DFT results

Task: estimate the MACE-MPA-0 (machine-learned potential) result for monoclinic wolframite scandium niobate.
Answer: volume 12 Å³/atom

Q: What does PBEsol give for ScVAl2Sb2 (space group F222)?
A: The volume is 19 Å³/atom.